Relaxed structures from a DFT study of Si on P's site at the P core of the 30° Shockley partial in InP (F-43m)

They can include metastable forms and reference structures, such as a clean host or a free molecule. Learned potentials proposed many of the starting structures, and made any amorphous part.

The defect in the dipole's cell (In288P287Si, net moment 1 μB), relaxed in r2SCAN:
576
Lattice="22.3452 -20.4671 0.9988 21.172 20.4671 -0.9253 0 0 16.707" pbc="T T T"
P 13.007 9.79 -0.405
In 27.545 7.224 -0.251
P 27.514 9.775 -0.255
In 15.434 10.629 -0.278
In 29.909 10.647 -0.339
P 15.467 13.194 -0.254
P 17.897 6.39 -0.228
P 25.142 6.374 -0.193
In 20.313 7.228 -0.191
P 20.287 9.784 -0.207
In 22.7 10.632 -0.202
P 22.704 13.187 -0.163
In 17.893 14.041 -0.175
In 25.111 14.043 -0.199
In 25.212 3.821 -0.13
P 17.966 16.6 -0.084
P 25.145 16.596 -0.116
In 20.393 17.469 -0.06
In 15.855 0.433 0.049
In 22.939 0.414 0.029
P 13.529 -0.468 0.131
In 20.697 -2.984 0.173
In 27.994 -2.985 0.242
In 13.527 -3.016 0.299
P 30.527 -7.23 0.394
P 32.973 -3.747 0.377
In 11.183 -6.562 0.492
In 32.947 -6.334 0.487
P 11.219 -4.065 0.486
P 8.741 -7.286 0.62
In 6.369 -2.987 0.72
In 35.415 -2.948 0.841
P 6.388 -0.427 0.87
In 4.063 0.463 1.004
P 42.949 -0.438 1.095
In 40.559 0.427 1.155
P 4.403 3.004 1.248
P 35.628 -0.406 1.264
In 6.857 3.841 1.307
P 6.918 6.399 1.426
In 35.944 3.901 1.514
P 35.974 6.444 1.556
In 9.362 7.2 1.612
P 9.974 -0.638 1.689
P 11.886 2.913 1.704
P 33.535 3.136 1.707
In 31.144 7.29 1.704
P 31.133 9.83 1.732
In 11.795 10.665 1.664
In 14.291 3.816 1.834
P 14.243 6.379 1.76
P 28.762 6.389 1.831
In 16.665 7.225 1.849
P 16.654 9.786 1.821
In 26.313 10.633 1.84
In 28.814 3.834 1.895
P 21.526 6.378 1.905
In 23.935 7.227 1.896
P 23.906 9.781 1.884
In 19.074 10.632 1.879
P 19.093 13.191 1.916
P 26.31 13.185 1.875
In 21.51 14.045 1.933
P 31.288 -0.454 2.027
P 19.186 2.977 1.954
P 26.424 2.969 1.963
In 21.594 3.823 1.971
P 21.57 16.603 2.025
In 23.986 17.469 1.994
P 24.177 -0.442 2.116
In 12.241 0.393 2.144
In 19.355 0.427 2.142
In 26.571 0.417 2.082
In 21.94 -16.618 2.247
P 16.963 -0.426 2.196
P 19.529 -17.482 2.292
P 22.007 -14.06 2.334
In 24.425 -13.21 2.341
In 21.994 -6.391 2.341
P 21.928 -3.836 2.265
In 17.096 -2.978 2.303
In 24.339 -2.994 2.275
In 33.531 0.667 2.264
In 17.207 -13.185 2.395
P 17.203 -10.635 2.425
P 24.445 -10.65 2.373
In 19.612 -9.789 2.376
In 26.867 -9.808 2.418
P 19.583 -7.235 2.359
P 26.856 -7.246 2.388
In 14.75 -6.398 2.45
P 14.706 -3.846 2.407
P 29.234 -3.838 2.363
In 31.656 -2.972 2.41
In 29.278 -6.401 2.463
In 9.978 -3.091 2.476
P 31.727 -10.687 2.562
In 12.379 -9.821 2.569
P 12.362 -7.28 2.615
P 34.163 -7.222 2.602
In 7.539 -6.425 2.712
In 36.599 -6.408 2.823
P 7.567 -3.88 2.769
In 7.848 0.413 2.805
P 36.66 -3.844 2.911
In 39.11 -3.015 3.011
P 2.959 -0.438 3.106
P 39.369 -0.463 3.231
In 0.577 0.436 3.159
In 36.995 0.39 3.325
P 8.128 2.928 3.377
P 37.108 2.964 3.564
In 10.587 3.715 3.73
P 10.583 6.306 3.725
In 34.779 7.272 3.664
In 32.361 3.999 3.811
P 32.347 6.519 3.798
In 12.999 7.206 3.83
P 13.006 9.783 3.772
In 29.928 10.662 3.832
P 17.887 6.374 3.949
In 27.554 7.243 3.921
P 27.526 9.795 3.92
In 15.43 10.632 3.9
P 15.456 13.198 3.925
P 15.524 2.968 3.965
P 30.027 2.974 3.973
In 17.948 3.815 4.025
In 25.214 3.826 4.044
P 25.152 6.381 3.982
In 20.305 7.223 3.986
P 20.287 9.781 3.968
In 22.701 10.635 3.974
P 22.718 13.194 4.011
In 17.883 14.038 4.007
In 25.13 14.055 3.976
In 30.103 0.404 4.132
P 22.817 2.971 4.067
P 17.946 16.597 4.107
P 25.195 16.615 4.058
In 20.37 17.462 4.122
P 27.729 -0.455 4.208
P 20.593 -0.436 4.216
In 15.667 0.422 4.242
In 22.982 0.421 4.199
P 23.127 -17.473 4.335
In 25.552 -16.613 4.34
In 20.719 -2.988 4.35
In 18.332 -16.621 4.391
P 25.627 -14.054 4.436
In 20.802 -13.205 4.428
P 23.207 -7.242 4.437
P 18.32 -3.84 4.382
P 25.564 -3.847 4.382
In 27.981 -3 4.426
P 13.237 -0.436 4.376
P 18.392 -14.061 4.471
In 28.053 -13.207 4.504
P 20.814 -10.646 4.462
P 28.088 -10.643 4.52
In 16.004 -9.794 4.526
In 23.229 -9.8 4.458
P 15.977 -7.246 4.519
In 18.378 -6.392 4.451
In 25.626 -6.404 4.465
In 13.478 -2.986 4.478
P 13.606 -10.658 4.624
In 30.518 -9.804 4.63
P 30.53 -7.227 4.571
P 32.986 -3.744 4.553
In 11.12 -6.359 4.673
In 32.951 -6.332 4.663
P 11.063 -3.777 4.691
P 8.735 -7.256 4.794
In 6.443 -2.995 4.897
In 35.449 -2.99 5.006
P 6.73 -0.435 4.997
In 4.292 0.426 5.136
In 33.564 0.66 5.201
P 42.874 -0.445 5.29
P 35.809 -0.47 5.437
In 40.493 0.431 5.365
P 4.444 2.983 5.412
In 6.887 3.813 5.46
P 6.931 6.379 5.586
In 35.964 3.901 5.667
P 35.981 6.443 5.738
In 9.365 7.199 5.782
In 11.794 10.665 5.84
P 11.837 2.882 5.918
P 33.567 3.111 5.859
P 14.228 6.356 5.943
In 31.139 7.302 5.906
P 31.131 9.84 5.914
In 14.269 3.787 6.028
In 28.806 3.841 6.042
P 28.758 6.395 6.006
In 16.654 7.212 6.025
P 16.649 9.776 5.995
In 26.311 10.626 6.017
P 19.19 2.976 6.126
P 26.418 2.97 6.138
In 21.598 3.822 6.146
P 21.527 6.377 6.079
In 23.936 7.224 6.069
P 23.904 9.779 6.059
In 19.071 10.624 6.054
P 19.096 13.184 6.088
P 26.302 13.178 6.058
In 21.513 14.044 6.105
P 31.455 -0.395 6.199
P 21.576 16.602 6.19
In 23.99 17.478 6.155
P 16.976 -0.437 6.29
P 24.16 -0.445 6.312
In 19.365 0.425 6.274
In 26.546 0.418 6.289
In 21.928 -16.613 6.428
P 19.514 -17.479 6.473
P 22 -14.056 6.513
In 24.417 -13.199 6.52
P 24.445 -10.641 6.55
P 19.583 -7.236 6.544
In 21.993 -6.393 6.523
P 14.714 -3.858 6.538
P 21.927 -3.838 6.453
P 29.256 -3.819 6.537
In 17.103 -2.988 6.458
In 24.337 -2.995 6.457
In 17.212 -13.184 6.572
P 17.205 -10.634 6.611
In 19.614 -9.789 6.557
In 26.868 -9.798 6.6
P 26.864 -7.236 6.565
In 14.76 -6.41 6.607
In 29.288 -6.386 6.639
In 31.678 -2.93 6.58
In 12.108 0.397 6.564
P 31.728 -10.689 6.736
In 12.378 -9.823 6.703
P 12.364 -7.28 6.7
P 34.161 -7.224 6.78
In 7.532 -6.446 6.904
In 9.933 -3.104 6.915
In 36.595 -6.407 7.011
P 7.53 -3.902 6.995
P 36.645 -3.843 7.115
In 39.089 -2.998 7.199
P 3 -0.426 7.19
In 7.682 0.441 7.229
In 0.608 0.436 7.275
P 39.288 -0.441 7.444
In 36.904 0.465 7.573
P 8.09 2.964 7.58
P 9.934 -0.632 7.748
P 37.097 3.011 7.754
In 34.766 7.283 7.837
In 10.563 3.736 7.94
P 10.574 6.32 7.905
P 13.005 9.786 7.948
In 32.359 3.902 7.961
P 32.358 6.452 7.964
In 12.995 7.209 8.01
In 29.91 10.648 8.014
P 15.554 2.973 8.14
P 29.999 3.002 8.14
P 17.894 6.387 8.125
In 27.546 7.226 8.102
P 20.285 9.782 8.146
P 27.515 9.778 8.099
In 15.433 10.627 8.075
P 15.466 13.192 8.099
In 30.185 0.461 8.245
P 22.812 2.968 8.246
In 17.965 3.834 8.197
In 25.213 3.822 8.223
P 25.143 6.376 8.16
In 20.312 7.227 8.162
In 22.699 10.63 8.152
P 22.702 13.186 8.19
In 17.892 14.039 8.177
In 25.11 14.039 8.157
P 25.133 16.592 8.239
P 17.964 16.599 8.269
In 20.39 17.468 8.293
P 20.542 -0.432 8.398
P 27.798 -0.436 8.363
In 15.858 0.439 8.394
In 22.941 0.415 8.383
P 23.139 -17.475 8.5
In 25.566 -16.616 8.5
In 20.702 -2.984 8.527
P 13.521 -0.481 8.499
In 18.335 -16.613 8.577
P 25.631 -14.057 8.6
In 20.803 -13.202 8.609
P 20.819 -10.644 8.641
In 23.232 -9.796 8.637
P 23.215 -7.239 8.615
In 18.364 -6.387 8.63
In 25.632 -6.395 8.641
P 18.298 -3.832 8.563
P 25.577 -3.837 8.558
In 27.994 -2.984 8.596
P 18.393 -14.056 8.651
In 28.062 -13.226 8.669
P 28.09 -10.657 8.693
In 15.988 -9.791 8.704
P 15.958 -7.238 8.702
P 30.527 -7.231 8.747
P 32.972 -3.748 8.73
In 13.551 -3.036 8.651
P 13.58 -10.634 8.797
In 30.516 -9.808 8.804
In 11.181 -6.567 8.839
In 32.947 -6.334 8.84
P 11.229 -4.054 8.847
P 8.739 -7.281 8.975
In 6.354 -3.005 9.094
In 35.414 -2.948 9.195
P 6.394 -0.442 9.225
In 4.061 0.466 9.349
P 42.943 -0.439 9.443
In 40.554 0.427 9.506
P 35.627 -0.406 9.618
P 4.41 3.003 9.601
In 6.868 3.826 9.666
P 6.921 6.388 9.775
In 35.943 3.901 9.868
P 35.974 6.444 9.91
P 9.975 -0.643 9.994
In 9.36 7.204 9.968
In 11.795 10.665 10.017
P 11.89 2.917 10.07
P 33.534 3.135 10.06
P 14.243 6.38 10.116
In 31.144 7.289 10.057
P 31.134 9.83 10.084
In 14.3 3.819 10.198
In 28.815 3.834 10.249
P 28.762 6.389 10.184
In 16.666 7.226 10.204
In 23.935 7.226 10.249
P 16.653 9.786 10.175
P 23.906 9.781 10.237
In 19.074 10.631 10.232
In 26.313 10.632 10.195
P 26.308 13.185 10.231
P 19.186 2.977 10.306
P 26.424 2.969 10.316
In 21.595 3.823 10.324
P 21.526 6.378 10.257
P 19.092 13.191 10.269
In 21.508 14.044 10.287
P 31.287 -0.455 10.38
In 26.571 0.417 10.436
P 21.565 16.602 10.378
In 23.98 17.469 10.354
P 16.953 -0.425 10.543
P 24.177 -0.442 10.47
In 12.247 0.403 10.51
In 19.349 0.427 10.491
P 19.528 -17.482 10.645
In 21.939 -16.617 10.6
P 21.929 -3.836 10.621
In 24.339 -2.993 10.629
In 33.531 0.667 10.621
P 22.005 -14.059 10.688
In 17.207 -13.185 10.75
In 24.423 -13.209 10.694
P 24.444 -10.649 10.726
In 19.612 -9.789 10.731
P 19.584 -7.235 10.714
P 26.856 -7.245 10.741
In 21.994 -6.391 10.696
P 29.234 -3.838 10.716
In 17.1 -2.978 10.655
P 17.204 -10.635 10.781
In 26.865 -9.806 10.77
In 14.753 -6.4 10.802
In 29.278 -6.4 10.816
P 14.71 -3.846 10.767
In 9.973 -3.113 10.84
In 31.656 -2.972 10.763
P 31.726 -10.685 10.914
In 12.38 -9.823 10.916
P 12.364 -7.281 10.957
P 34.163 -7.222 10.955
In 7.538 -6.43 11.075
P 7.561 -3.882 11.134
In 36.599 -6.408 11.176
In 7.814 0.423 11.17
P 36.66 -3.844 11.264
In 39.109 -3.015 11.365
P 2.952 -0.438 11.445
In 0.571 0.437 11.504
P 39.368 -0.463 11.584
In 36.994 0.39 11.68
P 8.143 2.929 11.736
P 37.107 2.964 11.918
In 34.778 7.274 12.016
In 10.607 3.729 12.108
P 10.584 6.317 12.076
P 13.007 9.789 12.125
In 32.361 3.999 12.164
P 32.346 6.519 12.151
In 13.001 7.212 12.188
In 29.927 10.657 12.186
P 15.532 2.973 12.322
P 30.027 2.974 12.326
P 17.89 6.377 12.304
P 25.151 6.379 12.335
In 20.307 7.224 12.34
In 27.553 7.24 12.275
P 20.288 9.782 12.322
P 27.525 9.791 12.274
In 15.432 10.635 12.254
In 22.701 10.635 12.328
P 15.457 13.201 12.278
In 25.127 14.055 12.334
P 22.815 2.97 12.421
In 17.953 3.818 12.379
In 25.213 3.825 12.397
P 22.716 13.194 12.365
In 17.884 14.039 12.36
P 25.192 16.614 12.412
In 30.104 0.403 12.486
P 17.946 16.599 12.46
In 20.37 17.463 12.476
P 27.729 -0.455 12.562
P 20.587 -0.436 12.567
In 15.659 0.425 12.594
In 22.978 0.42 12.551
P 23.126 -17.473 12.686
In 18.33 -16.62 12.745
In 25.551 -16.611 12.693
P 18.317 -3.837 12.738
P 25.564 -3.847 12.737
In 20.716 -2.988 12.704
P 13.235 -0.424 12.731
P 18.391 -14.061 12.825
P 25.627 -14.053 12.786
In 20.802 -13.205 12.783
P 20.813 -10.646 12.817
In 23.228 -9.799 12.812
P 23.207 -7.242 12.792
In 18.375 -6.39 12.805
In 25.626 -6.403 12.819
In 13.464 -2.978 12.832
In 27.981 -3 12.78
In 28.054 -13.207 12.852
P 28.089 -10.643 12.869
In 16.002 -9.792 12.88
P 15.974 -7.244 12.875
P 30.53 -7.226 12.924
P 32.987 -3.743 12.906
P 13.604 -10.656 12.975
In 30.518 -9.803 12.984
In 11.121 -6.369 13.02
In 32.951 -6.332 13.016
P 11.064 -3.801 13.037
P 8.736 -7.264 13.15
In 6.441 -2.992 13.274
P 6.692 -0.43 13.343
In 35.45 -2.989 13.36
In 4.272 0.431 13.481
P 42.877 -0.443 13.641
In 33.566 0.66 13.554
In 40.495 0.431 13.717
P 35.81 -0.47 13.792
P 4.439 2.987 13.763
In 6.882 3.821 13.817
P 6.931 6.388 13.932
In 35.964 3.904 14.021
P 35.979 6.445 14.092
In 9.366 7.202 14.14
P 33.567 3.112 14.213
In 11.795 10.668 14.194
P 11.868 2.91 14.26
P 14.24 6.375 14.297
In 31.138 7.301 14.26
P 16.654 9.786 14.348
P 31.13 9.838 14.268
In 14.277 3.809 14.382
In 28.806 3.84 14.396
P 21.526 6.375 14.433
P 28.757 6.393 14.359
In 16.662 7.224 14.379
In 23.934 7.221 14.422
P 23.9 9.774 14.413
In 19.075 10.63 14.408
In 26.307 10.619 14.371
P 19.098 13.189 14.442
P 26.295 13.166 14.412
P 19.19 2.976 14.482
P 26.418 2.969 14.492
In 21.597 3.821 14.5
In 21.514 14.047 14.459
P 21.577 16.604 14.544
In 23.992 17.48 14.512
P 16.971 -0.433 14.642
P 31.456 -0.395 14.553
In 19.36 0.425 14.626
In 26.544 0.417 14.642
P 24.157 -0.445 14.664
P 19.514 -17.479 14.825
In 21.928 -16.614 14.781
P 21.925 -3.838 14.807
In 17.09 -2.985 14.812
In 24.335 -2.996 14.811
P 22.002 -14.056 14.866
In 17.211 -13.183 14.926
In 24.419 -13.2 14.873
P 24.446 -10.641 14.902
In 19.612 -9.788 14.911
P 19.581 -7.234 14.898
P 26.865 -7.236 14.918
In 21.991 -6.392 14.877
P 14.701 -3.85 14.894
P 29.256 -3.819 14.89
In 31.679 -2.929 14.933
In 12.028 0.39 14.9
P 17.204 -10.633 14.965
In 26.869 -9.799 14.952
In 14.752 -6.4 14.96
In 29.288 -6.386 14.993
P 31.728 -10.686 15.089
In 12.377 -9.821 15.056
P 12.361 -7.282 15.054
P 34.162 -7.221 15.133
In 7.523 -6.453 15.259
P 7.541 -3.925 15.345
In 9.936 -3.047 15.252
In 36.596 -6.405 15.365
P 36.647 -3.841 15.469
P 2.998 -0.424 15.546
In 39.09 -2.997 15.553
In 0.609 0.435 15.63
In 7.705 0.445 15.565
P 39.292 -0.44 15.799
In 36.907 0.465 15.927
P 8.066 2.989 15.935
Si 9.932 -0.612 16.069
P 37.099 3.012 16.107
In 34.764 7.286 16.192
In 10.55 3.727 16.268
In 32.359 3.903 16.315
P 10.575 6.318 16.257
P 32.357 6.452 16.319
In 12.993 7.212 16.361
P 15.557 2.974 16.492
P 29.999 3.002 16.494
In 30.185 0.461 16.598
P 22.811 2.967 16.601
In 17.962 3.835 16.552
P 27.797 -0.436 16.716
P 20.539 -0.431 16.751
P 23.137 -17.474 16.853
In 18.336 -16.613 16.93
In 25.564 -16.616 16.854
P 18.292 -3.83 16.915
P 25.577 -3.838 16.911
P 18.395 -14.056 17.004
P 25.633 -14.056 16.953
In 20.805 -13.202 16.962
In 28.064 -13.224 17.021
P 28.091 -10.655 17.045
P 20.819 -10.645 16.994
In 23.233 -9.797 16.99
P 23.215 -7.239 16.968
In 18.359 -6.385 16.983
In 25.633 -6.396 16.994
In 15.985 -9.787 17.058
P 15.953 -7.235 17.054
P 13.577 -10.631 17.153
In 30.518 -9.808 17.159
